Calculated properties

| Crystal | Symmetry | System | Theory | Result |
|---|---|---|---|---|
| L10 NiZn | P4/mmm | (110) surface, 5.8 Å film | DFT-PBE | mean distance to the nearest neighbour 2.476 Å; distance between the film's outermost nuclei 4.006 Å; shortest distance between two atoms 2.419 Å |
| Ta2NbVSe16 | I422 | - | SevenNet-l3i5 (machine-learned potential) | volume 23.3 Å³ per atom |
| Ta3VSe8 | C2/m | freestanding sheet, 1 layer thick | DFT (LDA) | work function 5.21 eV |
| AgPb4O4Cl | P4/n | freestanding sheet, 2 monolayers | rev-vdW-DF2 | mean distance to the nearest neighbour 2.306 Å; height between the outermost atoms 12.15 Å; mean spacing of the layers 6.287 Å |